Simulation summary

Sc3YB2N6 (space group Cm) by MACE-MPA-0 (machine-learned potential) → ΔE_f -1.3 eV atom⁻¹
CaSrSn2O6 (space group P4/mmm) by rigid-ion Morse (force field) → Hill shear modulus 92.53 GPa, VRH Young's modulus 232.0 GPa, C11 299.8 GPa, C12 86.67 GPa, C13 84.94 GPa, C33 300.5 GPa
zinc metastannate (ZnSnO₃) (space group R3c), uniaxially strained by +1.5% along [0001], zero transverse strain by GGA-PBE → calculated energy gap 0.9 eV; vs experiment: unstrained ZnSnO3 (R3c): band gap = 3.4 eV
ordered In₀.₅Al₀.₅P₀.₅Sb₀.₅ (space group P3m1), -0.8% equibiaxial strain in (10-10) by r²SCAN → D(E) averaged from about 0.2 eV below to about 0.2 eV above E_F 0.021 states/eV per atom, strain energy per atom 1.316 meV/atom, mean biaxial stress (tension positive) -0.982 GPa
MgZnSe2 (space group R3m) by MACE-MPA-0 (machine-learned potential) → volume 25 A^3/atom
ordered Mg₀.₇₅Zn₀.₂₅O (space group Pm-3m) by GGA-PBE → cell parameter a 4.273 Å, volumetric mass density 4.306 g/cm^3, mean nearest-neighbour distance 2.136 Å, min. Zn–1NN distance 2.136 Å, longest center-to-vertex distance in the Zn coordination polyhedron 2.136 Å
Cr3Se4, sheet by WC → magnetization M 1.4 μB/atom
Zr₃Si₃N₈ (space group R3) by MACE-MPA-0+D3(BJ) (machine-learned potential) → lowest Γ-point phonon frequency excluding acoustic modes (imaginary reported as negative) 123.3 1/cm